Simulation summary

Formula	Space group	Functional	Result
Ga4 Pt1 Sr2 Zn3	P-4m2, no. 115	r2SCAN	hyperbolic spectral bandwidth Δ(ħω) 0.00 eV; mean imaginary dielectric constant ε₂ due to interband transitions at wavelengths of 800 to 2500 nm 34
Fe1 Ir6 V3	P2<sub>1</sub>/m, no. 11	r2SCAN	calculated band gap including spin-orbit coupling 0.00 eV
Ir1 Pd2 Te6	P-31m, no. 162	r²SCAN+rVV10	plasma frequency ω<sub>p</sub> 4.47 eV; root mean square (RMS) electron velocity on the Fermi surface 8.03 ×10⁵ m/s; resistivity–mean free path product (ρλ) 21.3 ×10⁻¹⁶ Ω m²; minimum plasma energy ħω_p 3.91 eV; ω<sub>p</sub>,max 4.73 eV; resistivity × MFP along the best axis 19.5 ×10⁻¹⁶ Ω m²
Au1 Ba2 Si3	Fddd, no. 70	r2SCAN	mean net atomic charge of Ba from Bader analysis 1.26 e; mean net atomic charge of Au from Bader analysis -1.09 e; mean net atomic charge of Si from Bader analysis -0.47 e
Hf5 Ir6 Sc1	Immm, no. 71	r2SCAN	ε″ (interband, 0.5 eV) 36; ε″ (interband, 0.75 eV) 39; ε″ (interband, 1 eV) 30; ε″ (interband, 1.25 eV) 24; ε″ (interband, 1.5 eV) 22; ε″ (interband, 2 eV) 23
C<sub>14</sub>H<sub>12</sub>F<sub>2</sub>N<sub>6</sub>O<sub>2</sub>S	P-1, no. 2	r²SCAN+rVV10	V<sub>zz</sub> at the S nucleus 3.65 ×10²¹ V/m²; electric field gradient asymmetry η at the sulfur nucleus 0.89; S quadrupolar coupling constant C<sub>Q</sub> (absolute value) 6.12 MHz; frequency of the uppermost S NQR line 3.44 MHz
LiInSnCl6	P-31c	r²SCAN+rVV10	first-neighbor distance r(In–Cl) 2.53 Å; first-neighbor distance r(Li–Cl) 2.54 Å; first-neighbor distance r(Sn–Cl) 2.84 Å
In3 Sc2	P4/m, no. 83	r2SCAN	modulus of rigidity 41.7 GPa; E-modulus 104 GPa; Poisson coefficient 0.25; density ρ 6.39 g/cm^3; B 68.7 GPa; universal anisotropy 0.24